crystal  space group  case  theory  remark  result
Ruddlesden-Popper Ba2SnO4  I4/mmm  (001) surface  G0W0 from r2SCAN, with the vacuum from r2SCAN  -  ionisation energy by G0W0 5.17 eV; electron affinity by G0W0 0.36 eV
strontianite (strontium carbonate)  Pnma, #62  (210)-oriented surface  r2SCAN  -  surface energy 0.55 J/m2
Ba3Hf2O7  I4/mmm, #139  -  HSE06 with spin-orbit coupling where it matters, at 300 K  -  density-of-states mass of the electrons in HSE06 1.06 mₑ
Ge2Ru2Tb (001) surface  I4/mmm, #139  -  RPA, on RPBE's structures  -  adsorption energy of H in the RPA 0.17 eV
ZrBeB  P63/mmc  (11-24) surface  r2SCAN  -  work function 3.93 eV
BeCu2SnTe4 (102) surface  I-42m, #121  -  r2SCAN+rVV10  -  work function 5.24 eV
Ga2Ru  Fddd, #70  -  HSE06  -  calculated least direct gap 1.52 eV
Zr4CoAg  P4/mmm  -  r2SCAN  the magnetic order is undecided  largest atomic moment 1.54 μB; magnetisation 0.00 T; size of the spin polarisation at Fermi level 0.00 %; lead of parallel spins over the best other order -3 meV per magnetic atom
Dy5GeSe4  I4/m  -  r2SCAN+rVV10  -  elongation of the equilibrium shape 1; flatness of the equilibrium shape 1; mean surface energy of the equilibrium shape 0.86 J/m²; formation energy of a 5 nm particle -1.767 eV per atom; sphericity of the equilibrium shape 0.83; share of the equilibrium shape on {001} 34.7 %
Ag2GeSTe2  Cmc2_1, #36  -  HSE06+D3  -  calculated least direct gap 1.10 eV; calculated band gap with spin-orbit coupling 0.80 eV; density 6.00 g/cm³; energy above competing phases 84 meV/atom
Ag2CdSiTe4  I-4, #82  neutral Te-site vacancy  r2SCAN+rVV10  -  change of the net moment by a vacancy 0.00 μB
HfLa2O5  Pnma, #62  start: r²SCAN  G0W0 from r2SCAN  -  least direct gap by G0W0 from r2SCAN 6.15 eV; excess of the least direct gap over the band gap by G0W0 from r2SCAN 0.06 eV